First-principles data

Compound & System & Functional & Remark & ΔE_vac relative to the adsorbate-free surface [eV] \\
\hline
dried amorphous SiO₂ substrate with exposed, strained silicon sites and 1.4 × 10¹⁴ free OH groups per cm² & reacted tBuCOOH (split into C5H9O2 (on Si) and H (on O)), coverage 0.69 per nm² & r²SCAN on r²SCAN+rVV10 geometries & one small patch, and a learned potential made the glass; the surface is metastable, as it has a lower form; other products may be lower & -0.41 \\